Compound & Symmetry & Case & Functional & Result \\
\hline
trigonal Mn$_{2}$NiO$_{8}$ & P$\bar{3}$, No. 147 & two-dimensional structure, 3L & PBEsol+DMFT & maximum long-time d-shell magnetic moment in the paramagnetic phase 1.549 μB; largest instantaneous d-electron local moment 1.767 μB \\
Nb2WCN2 & P-6m2 & P substituting for N, 1 in 8 & PBEsol+DMFT & maximum long-time d-shell magnetic moment in the paramagnetic phase 0.100 μB; largest instantaneous d-electron local moment 1.641 μB \\
wolframite-type iron(II) molybdate(001) surface & P2/c, No. 13 & t$_{film}$ = 7.3 Å & PBEsol+DMFT & maximum long-time d-shell magnetic moment in the paramagnetic phase 3.762 μB; largest instantaneous d-electron local moment 3.799 μB \\
ZnCuO2 & P4/mmm & - & PBEsol+DMFT & maximum long-time d-shell magnetic moment in the paramagnetic phase 0.923 μB; largest instantaneous d-electron local moment 0.963 μB \\
monoclinic Sr$_{2}$MnZnO$_{2}$S$_{2}$ & Cm, No. 8 & - & PBEsol+DMFT & maximum long-time d-shell magnetic moment in the paramagnetic phase 4.767 μB; largest instantaneous d-electron local moment 4.792 μB \\
MnAuCuAl & F-43m & neutral Al vacancy, 32-atom cell & PBEsol+DMFT & maximum long-time d-shell magnetic moment in the paramagnetic phase 3.689 μB; largest instantaneous d-electron local moment 3.792 μB \\
ilmenite-type ZnTiO3 & R-3 & - & PBEsol+DMFT & maximum long-time d-shell magnetic moment in the paramagnetic phase 0.000 μB; largest instantaneous d-electron local moment 1.173 μB \\
L12 Fe$_{3}$Ge & - & - & PBEsol+DMFT & maximum long-time d-shell magnetic moment in the paramagnetic phase 1.744 μB; largest instantaneous d-electron local moment 2.308 μB \\
MgSnCoF6 & P312 & (11-20) surface, 5.3 Å film & PBEsol+DMFT & maximum long-time d-shell magnetic moment in the paramagnetic phase 2.937 μB; largest instantaneous d-electron local moment 2.948 μB \\
orthorhombic V$_{3}$C & Cmcm, No. 63 & oxygen-for-carbon substitution (O$_{\mathrm{C}}$), 1-in-6 replacement & PBEsol+DMFT & maximum long-time d-shell magnetic moment in the paramagnetic phase 0.151 μB; largest instantaneous d-electron local moment 1.842 μB \\
hexagonal Ta$_{6}$FeAl$_{2}$ & P$\bar{6}$2m, No. 189 & - & PBEsol+DMFT & maximum long-time d-shell magnetic moment in the paramagnetic phase 0.110 μB; largest instantaneous d-electron local moment 1.727 μB; quasiparticle mass enhancement 1.045 \\
Z phase (NbCrN) & - & - & PBEsol+DMFT & maximum long-time d-shell magnetic moment in the paramagnetic phase 0.087 μB; largest instantaneous d-electron local moment 1.915 μB \\
Mo4SSe2Te5 & P3m1 & - & PBEsol+DMFT & maximum long-time d-shell magnetic moment in the paramagnetic phase 0.095 μB; largest instantaneous d-electron local moment 1.778 μB \\
hexagonal Co$_{5}$Si$_{3}$ & P6$_{3}$/mcm, No. 193 & neutral silicon vacancy (VSi), 32 atoms per supercell & PBEsol+DMFT & maximum long-time d-shell magnetic moment in the paramagnetic phase 0.578 μB; largest instantaneous d-electron local moment 1.515 μB \\
tetragonal NiAuIn$_{4}$(101) surface & P4/mmm, No. 123 & t$_{film}$ = 7.3 Å & PBEsol+DMFT & maximum long-time d-shell magnetic moment in the paramagnetic phase 0.056 μB; largest instantaneous d-electron local moment 0.954 μB; quasiparticle mass enhancement 1.089 \\
orthorhombic LaCo$_{2}$AsN & Cmcm, No. 63 & - & PBEsol+DMFT & maximum long-time d-shell magnetic moment in the paramagnetic phase 0.412 μB; largest instantaneous d-electron local moment 1.523 μB; quasiparticle mass enhancement 1.612 \\